crystal & case & theory & remark & result \\
\hline
In-Ga-O in the amorphous phase (In:Ga at. ratio 2:1) & O atom (bonded to 3 In and 1 Ga at 2.03 to 2.28 Å), defect-free quenched configuration #3 & HSE06 on r2SCAN geometries & such values missed their lab check; a learned potential made the glass & ¹⁷O quadrupole coupling C_Q (eQV_zz/h) -1.93 MHz \\
amorphous mixed oxide of indium, gallium and zinc in the atomic proportions 2:1:3 & O atom (bonded to 1 In, 2 Ga and 1 Zn; 3.34 Å from the defect) at interstitial H (charge -1; as H on metal; nearest metals Zn at 1.7 Å, In at 1.9 Å, Zn at 2.9 Å, Zn at 3.4 Å and Ga at 3.5 Å) & LAK on r2SCAN geometries & such values missed their lab check; a learned potential made the glass; usually not the lowest form at this charge; includes a lasting rearrangement of the glass & ¹⁷O quadrupole coupling C_Q (eQV_zz/h) 2.52 MHz \\
amorphous In-Ga-Zn oxide (In:Ga:Zn = 1:4:1) & O atom (bonded to 2 Ga and 1 Zn; 2.79 Å from the defect) at interstitial H (charge +1; as a hydroxyl; nearest metals Ga at 2.4 Å, Zn at 2.5 Å, Ga at 3.1 Å, Ga at 3.2 Å and Ga at 3.3 Å) & HSE06 on r2SCAN geometries & such values missed their lab check; a learned potential made the glass; includes a lasting rearrangement of the glass & ¹⁷O quadrupole coupling C_Q (eQV_zz/h) -5.39 MHz \\
amorphous In2O3 & O atom (bonded to 4 In at 2.09 to 2.22 Å), defect-free, quenched sample 5 & r²SCAN & such values missed their lab check; a learned potential made the glass & ¹⁷O quadrupole coupling C_Q (eQV_zz/h) -0.90 MHz; electric-field-gradient (EFG) asymmetry η 0.80 \\